Calculated properties

compound, symmetry, functional, remark, result, expt.
BePbP₂, "I4̄2d, #122", HSE06, -, calculated Eg^dir 0.89 eV; calculated Eg (with SOC) 0.68 eV, -
NaTa₃O₈, "P2₁/c, #14", HSE06, -, calculated Eg^dir 5.28 eV; calculated Eg (with SOC) 5.17 eV, -
tetragonal strontium nickel molybdate, -, r2SCAN+U, -, calculated Eg^dir 2.58 eV, -
PrMoO₄Br, "C2/m, #12", HSE06, 4f levels left out, calculated Eg^dir 3.44 eV, -
CuIn₂Se₃Br, "P1, #1", HSE06, -, calculated Eg^dir 1.57 eV; calculated Eg (with SOC) 1.53 eV, -
lanthanum metaphosphate, "C222₁, #20", HSE06, -, calculated Eg^dir 7.53 eV; density ρ 3.40 g/cc; energy relative to competing phases -15 meV atom⁻¹, LaP3O9 (amorphous): density = 3.26 g/cm³ (melt-quenched glass)
Ca3Al2As4, C2/c, HSE06, -, calculated Eg^dir 1.73 eV; calculated Eg (with SOC) 1.70 eV, -
ZnGaAsS, "Pmm2, #25", HSE06+D3, -, calculated Eg^dir 1.23 eV; calculated Eg (with SOC) 1.18 eV; density ρ 4.83 g/cc; energy relative to competing phases 118 meV atom⁻¹, -
Cd3BeTe4, I-42m, HSE06, -, calculated Eg^dir 1.98 eV; calculated Eg (with SOC) 1.68 eV, -
AlGePo, "R3̄m, #166", HSE06, -, calculated Eg^dir 0.63 eV, -
CrVO4-type indium phosphate, "Cmcm, #63", HSE06, -, calculated Eg^dir 4.83 eV, -
Y2MoO6, C2/c, HSE06, -, calculated Eg^dir 3.44 eV; calculated Eg (with SOC) 3.42 eV, -